A Ca-for-Hf substitution adjacent to a N-for-O substitution (CaHf–NO) in baddeleyite-type HfO₂ (q = +2, S = 1/2, 3-fold coordinated O site with a mean Hf–O distance of 2.08 Å, approximate C1 symmetry) was studied in DD-PBE0 on HSE06 geometries, where its total calcium spin population equals 0.00 electrons, its total hafnium spin population equals 0.03 electrons, its total nitrogen spin population equals 0.62 electrons and its total oxygen spin population equals 0.35 electrons.
Ca on Ga's site next to Zr on Ga's site in beta-Ga2O3 (space group C2/m) (charge +1, spin 1/2, on the Ga site with 6 O at a mean 2.00 Å and the Ga site with 6 O at a mean 2.00 Å, about C1 symmetry) was studied in DD-PBE0 on HSE06 geometries, where its total calcium spin population equals 0.00 electrons, its total gallium spin population equals -0.01 electrons, its total oxygen spin population equals 1.02 electrons and its total zirconium spin population equals 0.00 electrons.